Calculated properties

The reaction Ru(chd)(CO)3 → Ru(chd)(CO)2* + CO* (Ru(chd)(CO)3 = tricarbonyl(1,3-cyclohexadiene)ruthenium) at a full inhibitor layer of acetylacetone (enol) (bound by Hacac → C5H7O2* + ½ H2; 2.7 per nm²), less one molecule per cell, on bare Cu(111) slab (1.48 nm² cell, gas at 10 Pa) was studied in transition-state theory on optB88-vdW//r2SCAN+rVV10 (remark: not checked against measurements; the inhibitors move aside, over an unknown barrier; with estimated vibrations), where its k$_{B}$ T² d ln k/dT for the reaction from the adsorbed state at 250 °C equals 0.70 eV, its log10 of the rate constant from the adsorbed state in s⁻¹ at 250 °C equals 4.7, its log10(k$_{rev}$/s⁻¹) at 250 °C equals 4.9 and its log10 of the site-normalized forward reaction rate in s⁻¹ at 250 °C, treating the reaction as irreversible equals 2.0.
Within transition-state theory on rev-vdW-DF2//r2SCAN+rVV10, the reaction [C2H6N]* + Ru(acac)2(CO)2 → [C2H6N]Ru(acac)2(CO)* + CO (Ru(acac)2(CO)2 = bis(acetylacetonato)dicarbonylruthenium) at a full inhibitor layer of bis(dimethylamino)dimethylsilane (bound by SiMe2(NMe2)2 → SiC4H12N* + C2H6N*; 1.1 per nm²) on bare TiN(100) slab (1.78 nm² cell, gas at 10 Pa) (remark: not checked against measurements; a structure isn't fully relaxed; from a constrained structure, not a true saddle; the true top may be higher; with estimated vibrations) is found to have a k$_{B}$ T² d ln k/dT for the reaction from the adsorbed state at 250 °C of 2.59 eV, a log10 of the rate constant from the adsorbed state in s⁻¹ at 250 °C of -11.9 and a log10 of the reactive uptake coefficient at 250 °C of -24.8.
The reaction Hf(NMe2)4 → C8H23HfN4* + H* (by C-H scission; Hf(NMe2)4 = tetrakis(dimethylamido)hafnium) at a full inhibitor layer of (dimethylamino)dimethyl(octyl)silane (bound by SiMe2(nOct)(NMe2) → SiC11H26N* + CH3*; 1.3 per nm²), less one molecule per cell, on bare W(110) (1.48 nm² cell, gas at 10 Pa) was studied in transition-state theory on r2SCAN+rVV10 (remark: not checked against measurements; with estimated vibrations), where its k$_{B}$ T² d ln k/dT for the reaction from the adsorbed state at 250 °C equals 0.36 eV, its log10 of the prefactor of the reaction from the adsorbed state in s⁻¹ at 250 °C equals 8.5, its log10 of the rate constant from the adsorbed state in s⁻¹ at 250 °C equals 5.0, its log10(k$_{rev}$/s⁻¹) at 250 °C equals -11.7 and its log10 of the reactive uptake coefficient at 250 °C equals -4.1.
Within transition-state theory on r2SCAN+rVV10, the reaction C6H15Si* + H2O → C6H16OSi + H* at a full inhibitor layer of butyl(dimethylamino)dimethylsilane (bound by SiMe2(nBu)(NMe2) + H* → SiC6H15* + C2H7N; 2.1 per nm²) on amorphous SiO2 with 4.1 OH per nm² (1.45 nm² cell, gas at 10 Pa) (remark: this method missed its lab check on layers' densities and losses; a higher saddle may lie on the way; one patch of a glass that a learned potential made; the slab has a lower form) is found to have a k$_{B}$ T² d ln k/dT for the reaction from the adsorbed state at 250 °C of 1.46 eV, a log10 of the prefactor of the reaction from the adsorbed state in s⁻¹ at 250 °C of 12.3, a log10 of the rate constant from the adsorbed state in s⁻¹ at 250 °C of -1.7, a log10(k$_{rev}$/s⁻¹) at 250 °C of 0.2 and a log10 of the reactive uptake coefficient at 250 °C of -14.1.
The reaction Ru(PhEt)(Et-chd) → Ru(PhEt)* + Et-chd (Ru(PhEt)(Et-chd) = (1-ethyl-1,4-cyclohexadiene)(ethylbenzene)ruthenium) on clean, unfunctionalized surface of amorphous HfO$_{2}$ (1.19 nm² cell, gas at 10 Pa) was studied in transition-state theory on optB88-vdW//r2SCAN+rVV10 (remark: r2SCAN+rVV10 missed its lab check on sticking probabilities; a lower path may exist; crowded by its periodic images; one patch of a glass that a learned potential made), where its k$_{B}$ T² d ln k/dT for the reaction from the adsorbed state at 250 °C equals 1.45 eV, its log10 of the rate constant from the adsorbed state in s⁻¹ at 250 °C equals 1.2, its log10(k$_{rev}$/s⁻¹) at 250 °C equals 0.6 and its log10 of the reactive uptake coefficient at 250 °C equals -1.9.
Within transition-state theory on optB88-vdW//r2SCAN+rVV10, the reaction HfCl4 → HfCl3* + Cl* at a full inhibitor layer of 3-hexyne (bound by hexyne → C6H9* + ½ H2; 3.2 per nm²), less one molecule per cell, on bare Ru(0001) slab (1.57 nm² cell, gas at 10 Pa) (remark: not checked against measurements; from a constrained structure, not a true saddle; the top may be a constrained point on the way into the layer; with estimated vibrations) is found to have a k$_{B}$ T² d ln k/dT for the reaction from the adsorbed state at 250 °C of 0.33 eV and a log10 of the site-normalized forward reaction rate in s⁻¹ at 250 °C, treating the reaction as irreversible of 0.7.